First-principles data

| Crystal | Symmetry | Case | Functional | Remark | Result |
|---|---|---|---|---|---|
| initially unpassivated iridium (100) surface with bromine adsorbed to an areal density of 6.8 atoms/nm² | - | A = 1.18 nm² per surface cell | r2SCAN+rVV10 | this method missed its lab check on level shifts | electron work function 5.09 eV; Φ(modified) − Φ(unmodified) -0.65 eV |
| dimolybdenum nitride (Mo2N) | I41/amd | freestanding 0.85 nm thick membrane with (100) surface orientation, made, 4-layer slab | DFT (r2SCAN) | this method missed its lab check on elements' work functions | Φ 3.96 eV |